Calculated properties

GaP (F-43m) with Zn on 6.25% of the Ga sites (1.5×10²¹ cm⁻³) (periodic array of neutral dopants, at the undoped r2SCAN lattice, no spin-orbit coupling) was studied in r2SCAN (remark: the same calculation in HSE06 missed its lab check), where its calculated energy gap change of the dopant-free host with an equal number of holes in a homogeneous neutralizing background equals 0.047 eV, its hole optical effective mass (undoped host, same hole concentration, jellium background) equals 0.488 m₀ and its unscreened plasma energy of the pristine host with as many holes and a uniform compensating background charge equals 2.09 eV. Se-doped In2O3 (Ia-3, 6.25% of In sites substituted, 1.9×10²¹ cm⁻³) (r2SCAN cell dimensions of the dopant-free crystal, periodic neutral dopants on 6-coordinate sites with O ligands, local point group 1, spin-orbit effects excluded) was studied in r2SCAN (remark: the same calculation in HSE06 missed its lab check; another form is close in energy, and other methods may prefer it), where its calculated electron-induced band gap change in the pristine host (jellium model, equal carrier density) equals -0.041 eV, its absorption-edge blueshift for the pristine host with as many added electrons and a uniform compensating background equals 1.685 eV, its optical mass of the pristine host at the same free-electron density with compensating jellium equals 0.462 m₀ and its Drude plasma frequency of the pristine host with the same electron concentration and a uniform compensating background equals 2.39 eV. antimony-doped 2H-MoSe2 (P63/mmc) at a doping concentration of 2.0×10²¹ cm⁻³ (6.25% of Se sites) (layered bulk, neutral dopants in a periodic supercell, undoped r2SCAN+rVV10 lattice parameters, without SOC) was studied in HSE06 on r2SCAN+rVV10 geometries (remark: this method missed its lab check), where its calculated energy gap change of the dopant-free host with an equal number of holes in a homogeneous neutralizing background equals -0.051 eV. wurtzite CdS (P63mc) with Ga on 6.25% of the Cd sites (1.2×10²¹ cm⁻³) (periodic array of neutral dopants, at the undoped r2SCAN+rVV10 lattice, no spin-orbit coupling) was studied in HSE06 on r2SCAN geometries (remark: this method missed its lab check), where its calculated electron-induced band gap change in the pristine host (jellium model, equal carrier density) equals -0.145 eV, its absorption-edge blueshift for the pristine host with as many added electrons and a uniform compensating background equals 1.535 eV, its optical mass of the pristine host at the same free-electron density with compensating jellium equals 0.469 m₀ and its Drude plasma frequency of the pristine host with the same electron concentration and a uniform compensating background equals 1.92 eV. GaAlAs2 (P-4m2) with a substitutional Te concentration of 6.8×10²⁰/cm³ (3.12% of As lattice sites) (chemically ordered alloy, periodic neutral impurities, r2SCAN lattice of the undoped host, spin-orbit coupling neglected) was studied in TASK on r2SCAN geometries (remark: the same calculation in HSE06 missed its lab check), where its calculated electron-induced band gap change in the pristine host (jellium model, equal carrier density) equals -0.017 eV. diamond-cubic Ge (Fd-3m) with 3.12% of its atoms replaced by Mg (1.4×10²¹ cm⁻³) (neutral dopants in a periodic supercell, undoped r2SCAN lattice parameters, without SOC, CBM taken at L) was studied in r2SCAN (remark: the same calculation in HSE06 missed its lab check; the band edge that is followed isn't the host's outermost in this method), where its calculated energy gap change of the dopant-free host with an equal number of holes in a homogeneous neutralizing background equals 0.030 eV.